{"formula": "tetragonal Tc6GeSi(103) slab", "sg": "P4/mmm", "xc": "DFT (PBEsol)", "specific surface energy [J/m2]": 2.53}
{"formula": "ZrGeTe", "sg": "P4/nmm", "case": "(001) surface", "xc": "DFT (r2SCAN)", "specific surface energy [J/m2]": 0.07}
{"formula": "orthorhombic GdFeNi4(100) slab", "sg": "Pmma", "xc": "DFT (r2SCAN)", "specific surface energy [J/m2]": 1.93}
{"formula": "tetragonal Ta2WB2(111) slab", "sg": "P4/mbm", "xc": "DFT (r2SCAN)", "specific surface energy [J/m2]": 3.71}
{"formula": "monoclinic Cs3Bi2V3O12(010) slab", "sg": "Cc", "xc": "DFT (r2SCAN)", "specific surface energy [J/m2]": 0.29}
{"formula": "orthorhombic TiNbO4(112) slab", "sg": "P21212", "xc": "DFT (r2SCAN)", "specific surface energy [J/m2]": 1.01}
{"formula": "triclinic Ge4TeO11(1-11) slab", "sg": "P-1", "xc": "DFT (r2SCAN)", "specific surface energy [J/m2]": 0.85}
{"formula": "chalcopyrite ZnGeSb2", "sg": "I-42d", "case": "(101) surface", "xc": "r2SCAN+rVV10", "remark": "may be polar", "specific surface energy [J/m2]": 0.76}
{"formula": "Tc5Si3", "sg": "I4/mcm", "case": "(211) surface", "xc": "DFT (r2SCAN)", "specific surface energy [J/m2]": 2.32}
{"formula": "tetragonal Be2GeSiN4(100) slab", "sg": "I-4", "xc": "DFT (r2SCAN)", "specific surface energy [J/m2]": 3.80}
{"formula": "CaIn5Pb2", "sg": "P4/mmm", "case": "(001) surface", "xc": "DFT (PBEsol)", "specific surface energy [J/m2]": 0.45}
{"formula": "CaZn2", "sg": "P63/mmc", "case": "(10-11) surface", "xc": "DFT (r2SCAN)", "specific surface energy [J/m2]": 0.89}
{"formula": "orthorhombic Ge3SiO8(100) slab", "sg": "Cmmm", "xc": "DFT (r2SCAN)", "specific surface energy [J/m2]": 1.21}
{"formula": "orthorhombic NaCdSb(100) slab", "sg": "Pbca", "xc": "DFT (r2SCAN)", "specific surface energy [J/m2]": 0.44}
{"formula": "rhombohedral Ti3NbB3O13(21-31) slab", "sg": "R3", "xc": "DFT (r2SCAN)", "specific surface energy [J/m2]": 0.90}
{"formula": "tetragonal SrCaTi2Pd4Sb4(001) slab", "sg": "I-4", "xc": "DFT (r2SCAN)", "specific surface energy [J/m2]": 0.94}
{"formula": "C49 TiSi2", "sg": "Cmcm", "case": "(010) surface", "xc": "DFT (r2SCAN)", "specific surface energy [J/m2]": 1.80}
{"formula": "tetragonal Cd2TeS(116) slab", "sg": "P-4m2", "xc": "DFT (r2SCAN)", "specific surface energy [J/m2]": 0.32}
{"formula": "monoclinic Ca12Al8Sb15As(001) slab", "sg": "Pm", "xc": "DFT (r2SCAN)", "remark": "may be polar", "specific surface energy [J/m2]": 0.61}
{"formula": "orthorhombic MgGeN2(100) slab", "sg": "Pna21", "xc": "DFT (r2SCAN)", "specific surface energy [J/m2]": 1.84}
{"formula": "tetragonal Y2IrAlH12(102) slab", "sg": "I-42d", "xc": "DFT (r2SCAN)", "specific surface energy [J/m2]": 0.53}
{"formula": "cubic PtGeSe(110) slab", "sg": "P213", "xc": "r2SCAN+rVV10", "specific surface energy [J/m2]": 1.51}
{"formula": "tetragonal KSrP(103) slab", "sg": "P4/nmm", "xc": "r2SCAN+rVV10", "specific surface energy [J/m2]": 0.45}
{"formula": "orthorhombic Sn2SeS(021) slab", "sg": "Pmn21", "xc": "DFT (r2SCAN)", "specific surface energy [J/m2]": 0.23}
{"formula": "tetragonal RbAuH3(100) slab", "sg": "I4/mmm", "xc": "r2SCAN+rVV10", "specific surface energy [J/m2]": 0.29}
{"formula": "rhombohedral LaB3O6(01-12) slab", "sg": "R3", "xc": "DFT (r2SCAN)", "specific surface energy [J/m2]": 1.14}
{"formula": "MgBe4Se4S", "sg": "R3m", "case": "(11-20) surface", "xc": "r2SCAN+rVV10", "specific surface energy [J/m2]": 0.65}
{"formula": "orthorhombic GeO(101) slab", "sg": "P212121", "xc": "DFT (r2SCAN)", "specific surface energy [J/m2]": 0.39}
{"formula": "Ta6InSb", "sg": "Pm-3", "case": "(111) surface", "xc": "DFT (PBEsol)", "specific surface energy [J/m2]": 2.17}
{"formula": "orthorhombic GdFeNi2Cu2(221) slab", "sg": "Cmmm", "xc": "DFT (r2SCAN)", "specific surface energy [J/m2]": 1.82}
{"formula": "rhombohedral Au3AsS3(13-41) slab", "sg": "R3c", "xc": "r2SCAN+rVV10", "remark": "may be polar", "specific surface energy [J/m2]": 0.53}
{"formula": "byströmite (MgSb2O6)", "case": "(110) facet", "xc": "DFT (r2SCAN)", "specific surface energy [J/m2]": 1.40}